When an isolated Cu adatom at an Ru-alloyed close-packed step edge on Cu(100) (Ru in alternate edge sites) is calculated with RPBE (remark: the same calculation in r2SCAN+rVV10 missed its lab check on barriers; the added element's arrangement is assumed), the terrace hopping barrier, upper terrace is 0.513 eV, the edge-diffusion activation barrier at the lower step edge (hop mechanism) is 0.273 eV, the E_hop for descent over the step (from the upper edge) is 0.571 eV, the Ehrlich-Schwoebel (ES) barrier, hopping mechanism, as descent saddle minus terrace saddle is -0.121 eV, the step-descent barrier by exchange, from the upper step edge is 0.415 eV and the ΔEES for the exchange mechanism, ETS(descent) − ETS(terrace) is -0.277 eV.
We ran optB88-vdW//rev-vdW-DF2 on the reaction Mo(CH2CHCHCH2)* + O* → Mo(CH2CHCCH2)* + OH* on Mo(110) (remark: this method puts whole depositions too far uphill; a bond is so stretched that an adsorbate may be little more than its pieces) and found that its reaction energy E_rxn, non-interacting separate adsorbates is 0.98 eV.
We ran LC-ωPBE-D3(BJ)/SMD//B3LYP-D4 on Al–O bond cleavage in the aluminum silicate cluster model [Al(OH)3–OSi(OH)3]⁻ by aqueous HF (3 further explicit waters, etchant at 1 mol/L, a path on which the metal first binds the new group) (remark: this method missed its lab check; the metal has fewer neighbors than in many solids, so may react far more easily than its film; the metal may hold too few waters; ωB97M-V's barriers on metals are below measured ones; forms with a further bridge, which can be much lower, were left out) and found that its free energy of activation ΔG_act (25 °C, max. rise from reactants or any prior minimum) is 64.2 kJ mol⁻¹ and its log10 k (Eyring, per bond, k in s⁻¹, 25 °C, 1 M etchant) is 1.5.
We ran r2SCAN+rVV10 on an orthorhombic (Pca2_1) Hf0.5Zr0.5O2(001) ferroelectric capacitor with Ru(0001) electrodes at zero bias (8 cation planes thick, ordered alloy, hcp Ru strained to fit the film, abrupt single-domain model, polarization counted from cubic fluorite, planes counted from the interface that the polarization points away from) (remark: not checked against measurements; the electrode is strained by up to 5.9%) and found that its local density of states at the Fermi energy in cation plane 7 is 0.0065 per eV per cation and its local density of states at the Fermi energy in cation plane 8 is 0.15 per eV per cation.